Simulation summary

## gaseous CoOI, name: iodooxocobalt
G0W0@ωB97X-D3(BJ)//ωB97X-D3(BJ) results
remark: not checked against measurements
negative of the energy of occupied level 13 relative to vacuum, counted from the highest, degenerate levels grouped: 16.1 eV
negative of the energy of occupied level 14 relative to vacuum, counted from the highest, degenerate levels grouped: 21.1 eV
negative of the energy of occupied level 15 relative to vacuum, counted from the highest, degenerate levels grouped: 21.2 eV
negative of the energy of occupied level 16 relative to vacuum, counted from the highest, degenerate levels grouped: 27.7 eV
negative of the energy of occupied level 17 relative to vacuum, counted from the highest, degenerate levels grouped: 30.1 eV

## gaseous SiFClBr, name: bromochlorofluorosilyl radical
G0W0@ωB97X-D3(BJ)//ωB97X-D3(BJ) results
remark: not checked against measurements
negative of the energy of occupied level 13 relative to vacuum, counted from the highest, degenerate levels grouped: 26.2 eV
negative of the energy of occupied level 14 relative to vacuum, counted from the highest, degenerate levels grouped: 37.8 eV

## gaseous MoO2Cl2(thf), name: dichlorodioxo(tetrahydrofuran)molybdenum
G0W0@ωB97X-D3(BJ)//ωB97X-D3(BJ) results
remark: not checked against measurements
negative of the energy of occupied level 13 relative to vacuum, counted from the highest, degenerate levels grouped: 14.8 eV
negative of the energy of occupied level 14 relative to vacuum, counted from the highest, degenerate levels grouped: 14.9 eV
negative of the energy of occupied level 15 relative to vacuum, counted from the highest, degenerate levels grouped: 15.1 eV
negative of the energy of occupied level 16 relative to vacuum, counted from the highest, degenerate levels grouped: 15.2 eV
negative of the energy of occupied level 17 relative to vacuum, counted from the highest, degenerate levels grouped: 16.4 eV
negative of the energy of occupied level 18 relative to vacuum, counted from the highest, degenerate levels grouped: 17.7 eV

## gaseous Ta(NMe2), name: (dimethylamido)tantalum
G0W0@ωB97X-D3(BJ)//ωB97X-D3(BJ) results
remark: not checked against measurements
negative of the energy of occupied level 13 relative to vacuum, counted from the highest, degenerate levels grouped: 23.1 eV
negative of the energy of occupied level 14 relative to vacuum, counted from the highest, degenerate levels grouped: 27.5 eV